Calculated properties

formula & symmetry & case & functional & result \\
\hline
Sn3Sc2O9 & #193 & - & DFT (r2SCAN) & magnetic moment per atom 0.00 μB per atom \\
ZrY2N3 & #12 & - & DFT (r2SCAN) & bulk elastic modulus 200 GPa \\
SnMg2GeN4 & #31 & neutral nitrogen-site vacancy & DFT (r2SCAN) & change in net spin moment caused by a single vacancy 1 Bohr magnetons \\
La3CsO5 & #62 & - & hybrid DFT (HSE06) & calculated band gap E_g 4.94 eV \\